Crystal & Space group & System & Functional & Remark & Result \\
\hline
monoclinic FeCo$_4$PdPt$_5$Cu & Pm & - & MACE-MPA-0 (machine-learned potential) & - & volume 14 Å3/atom \\
ScZrRuAg & P4mm & (110) surface, 9.0 Å film & vdW-DF3-opt1 & - & work function φ 4.1 eV \\
orthorhombic Ta$_2$CoIrGe$_2$ & Cmm2 & - & DFT (PBEsol) & doubtful: the average over energy may be far from the value at the Fermi level itself, and can even change the other way & electronic DOS in a window of about ±0.4 eV centered on the Fermi energy 0.499 states/eV per atom \\
SbAt3 & R-3 & sheet, 3 layers & HSE03 & - & EA 4.1 eV \\
cubic Cs$_2$KIrH$_6$ & Fm$\bar{3}$m & - & HSE06 hybrid DFT & - & calculated smallest direct gap 4.041 eV \\
monoclinic MgCdHg$_3$Te$_5$ & Cm & - & HSE06 hybrid DFT & - & calculated max. energy gap near E$_F$ 0.561 eV; calculated occupied-unoccupied gap 0.561 eV \\
monoclinic CuAg$_2$O & C2/m & - & vdW-DF-cx & doubtful: it includes the strain energy of another functional's geometry & mixing enthalpy with respect to P$\bar{3}$1m Ag$_3$O and P$\bar{3}$1m Cu$_3$O 13.85 meV atom⁻¹ \\
CdHfF6 & Fm-3m & (001) surface, 4.2 Å film & r2SCAN meta-GGA & - & surface energy γ 0.4 J m-2 \\
tetragonal Ca$_2$PtAu(110) surface & P4/mmm & film thickness 12.4 Å & HSE06 hybrid DFT & - & calculated E$_g$ 0.0 eV \\
cubic TiRh$_3$ & Pm$\bar{3}$m & Lu$_{Ti}$, Lu doping level: 12.5% & r2SCAN+SOC & - & electronic DOS in a window of about ±0.4 eV centered on the Fermi energy 0.862 states/eV per atom \\
orthorhombic FePt$_3$Cu$_2$ & Cmmm & - & DFT (PBEsol) & - & lattice parameter a 3.876 Å; b 11.66 Å; c lattice constant 7.089 Å; ρ 15.93 g/cm³; mean nearest-neighbor separation 2.610 Å; shortest nearest-neighbor distance 2.603 Å \\
tetragonal PtIn$_2$(101) surface & I4/mcm & film thickness 10.6 Å & r2SCAN+SOC & - & work function φ 4.4 eV \\
monoclinic Mn$_2$Fe$_3$ & C2/m & - & MACE-MPA-0 (machine-learned potential) & - & volume 11 Å3/atom \\
C15 ZrMo$_2$ & - & W$_{Mo}$, W doping level: 6.25% & DFT (PBEsol) & - & electronic DOS in a window of about ±0.4 eV centered on the Fermi energy 0.617 states/eV per atom \\
rhombohedral La$_4$In$_3$(11$\bar{2}$0) surface & R$\bar{3}$ & film thickness 14.6 Å & HSEsol & - & calculated E$_g$ 0.0 eV \\
hexagonal La$_3$Pt$_2$NiSn$_3$(10$\bar{1}$0) surface & P$\bar{6}$2m & film thickness 13.1 Å & HSEsol & - & calculated E$_g$ 0.0 eV \\
orthorhombic NbW$_2$MoS$_8$ & Pmm2 & Ta$_{W}$ (site 2 of 2), 1 in every 4 substituted & DFT (PBEsol) & doubtful: it includes the strain energy of another functional's geometry & substitution energy -0.7 eV \\
tetragonal Ti$_3$Au$_5$ & P4/mmm & Nb$_{Ti}$ (next to 10 Au), Nb doping level: 8.33% & r2SCAN meta-GGA & - & lattice parameter a 3.438 Å; c lattice constant 11.53 Å; doped-site bond distance d$_{avg}$, averaged over the 10 nearest neighbours 2.846 Å; relative change in volume per atom 0.401 % \\
Nb2W5 & R-3m & (0001) surface, 12.9 Å film & MGGAC & - & electronic DOS in a window of about ±0.2 eV centered on the Fermi energy 0.615 states/eV per atom \\
InGa$_3$Se$_3$S & - & V$_{Se}^{0}$ (next to 3 Ga) in a sheet, 48 atoms/cell & HSE06 hybrid DFT & - & calculated max. energy gap near E$_F$ 1.648 eV; calculated occupied-unoccupied gap 1.648 eV \\
tetragonal In$_2$TeS$_4$(100) surface & I4/m & film thickness 3.6 Å & HISS+SOC & - & EA 6.6 eV \\
tetragonal Ti$_2$NiAl(100) surface & I4/mmm & film thickness 4.1 Å & DFT (PBEsol) & - & surface energy γ 1.9 J m-2 \\
Ta5Si3 & Fmmm & Au substituting for Si (10-fold site), 1 in 12 & r2SCAN meta-GGA & - & lattice parameter a 9.276 Å; b 9.279 Å; c lattice constant 11.86 Å; doped-site bond distance d$_{avg}$, averaged over the 10 nearest neighbours 2.822 Å; relative change in volume per atom 1.051 % \\
monoclinic In$_2$GaAlP$_4$ & Pm & V$_{Ga}^{0}$ (site 1 of 2), 32 atoms per supercell, pure elements as reference & r2SCAN+rVV10 & - & formation enthalpy 4.6 eV \\
rhombohedral Hf$_2$WAl$_3$ & R$\bar{3}$m & Sn$_{Al}$, 1 in every 12 substituted & r2SCAN meta-GGA & - & electronic DOS in a window of about ±0.4 eV centered on the Fermi energy 0.542 states/eV per atom \\
orthorhombic Ir$_4$NiPd$_4$ & Imm2 & - & r2SCAN meta-GGA & - & avg. distance from Pd to its 12 NNs 2.721 Å \\
beta-sodium gallate(010) surface & - & film thickness 3.6 Å & HSE06 hybrid DFT & - & mean nearest-neighbor separation 1.869 Å; film thickness (nucleus to nucleus) 2.123 Å; shortest nearest-neighbor distance 1.722 Å \\
orthorhombic Ba$_2$TiRuO$_6$ & Cmmm & La$_{Ba}$, 1 in every 6 substituted & HSE06 hybrid DFT & doubtful: it includes the strain energy of another functional's geometry & substitution energy -2.6 eV \\
LuPdSi & Fdd2 & - & DFT (PBEsol) & doubtful: it relaxed to a cell whose proportions differ from the given one's by over 8% & volume 19 Å3/atom \\
Pd8InGa2 & Immm & Zn substituting for Pd (next to 2 Ga, 2 In and 7 Pd), 1 in 24 & r2SCAN+rVV10 & doubtful: it includes the strain energy of another functional's geometry & substitution energy -0.4 eV \\
(1 1 0)-oriented L21 SnPd2Tm surface & - & 4.7 Å thick layer & r2SCAN meta-GGA & doubtful: the cell isn't fully relaxed & electronic DOS in a window of about ±0.2 eV centered on the Fermi energy 1.200 states/eV per atom; spin polarisation in the vicinity of the Fermi level -49.94 %; largest atomic spin magnetic moment 1.436 μB \\
cubic MgIn$_7$ & Fm$\bar{3}$m & Cd$_{Mg}$, 1 in every 4 substituted & DFT (PBEsol) & - & substitution energy 0.4 eV \\